Calculated properties

## the gas-phase dissociative electron attachment e⁻ + NiOI → NiO⁻ + I
B2GP-PLYP-D3(BJ)//ωB97X-D3(BJ) results
remark: not checked against measurements; a ground state's spin is unsure
0 K thermochemical threshold energy: 0.60 eV

## SiBr⁺ + Br + 2e⁻ channel in electron ionization of gaseous SiBr$_{2}$
PBE0-D3(BJ)//ωB97X-D3(BJ) results
remark: not checked against measurements
0 K thermochemical threshold energy: 11.08 eV

## gas-phase dissociative electron attachment e⁻ + WCl5(PMe3) → WCl4(PMe3) + Cl⁻
PBE0-D3(BJ)//ωB97X-D3(BJ) results
remark: not checked against measurements
0 K thermochemical threshold energy: -0.82 eV

## the gas-phase dissociative electron attachment e⁻ + BH2(NEtMe) → BH2⁻ + NEtMe
ωB97M-V//ωB97X-D3(BJ) results
remark: not checked against measurements; a ground state's spin is unsure
0 K thermochemical threshold energy: 5.38 eV

## gas-phase dissociative electron attachment e⁻ + SiMe(OEt)2 → Si(OEt)2 + CH3⁻
B2GP-PLYP-D3(BJ)//ωB97X-D3(BJ) results
remark: not checked against measurements
0 K thermochemical threshold energy: 1.73 eV

## gas-phase DEA reaction ZnCl$_{2}$ + e⁻ → ZnCl⁻ + Cl
r2SCAN-D4//ωB97X-D3(BJ) results
remark: not checked against measurements
0 K thermochemical threshold energy: 2.32 eV

## gas-phase dissociative ionization e⁻ + PhOMe → Ph⁺ + OCH3 + 2 e⁻, parent molecule: anisole
PBE0-D3(BJ)//ωB97X-D3(BJ) results
0 K thermochemical threshold energy: 12.40 eV

## gas-phase dissociative ionization e⁻ + MoCl(PMe3)2 → Mo(PMe3)2 + Cl⁺ + 2 e⁻
PBE0-D3(BJ)//ωB97X-D3(BJ) results
remark: not checked against measurements
0 K thermochemical threshold energy: 18.10 eV

## P(OH)$_{2}$⁺ + O + 2e⁻ channel in electron ionization of gaseous PO(OH)$_{2}$
r2SCAN-D4//ωB97X-D3(BJ) results
remark: not checked against measurements
0 K thermochemical threshold energy: 12.85 eV

## TaF$_{3}$⁺ + H + 2e⁻ channel in electron ionization of gaseous TaHF$_{3}$
PBE0-D3(BJ)//ωB97X-D3(BJ) results
remark: not checked against measurements
0 K thermochemical threshold energy: 10.73 eV

## gas-phase ion-pair formation e⁻ + Rh(MeCp)(CO) → Rh(CO)⁺ + MeCp⁻ + e⁻
ωB97M-V//ωB97X-D3(BJ) results
remark: not checked against measurements; a ground state's spin is unsure
0 K thermochemical threshold energy: 8.91 eV

## the gas-phase ion-pair formation e⁻ + MoO2(acac) → MoO(acac)⁺ + O⁻ + e⁻, acac: acetylacetonato
ωB97M-V//ωB97X-D3(BJ) results
remark: not checked against measurements
0 K thermochemical threshold energy: 11.37 eV